First-principles data

[PET-OMat-S+D3(BJ) (machine-learned potential)] Sr2ZnSbAs (Cmc2_1): formation enthalpy = -0.89 eV atom⁻¹
[rev-vdW-DF2] Zr2InZn6 (P6/mmm) (remark: doubtful: it includes the strain energy of another functional's geometry): formation enthalpy = -0.18 eV atom⁻¹
[r²SCAN+SOC] Y3AgAl3Si2 (P-62m): formation enthalpy = -0.65 eV atom⁻¹
[DFT-HSE06] Nb3Ru4Ag (I4/mmm): formation enthalpy = -0.31 eV atom⁻¹